Computed values

compound, symmetry, method, "calculated excess of the least direct gap over the band gap, by the optimally tuned hybrid [eV]"
barium monoxide, No. 180, "an optimally tuned hybrid (PBE-based, with a spin-orbit correction)", 0.43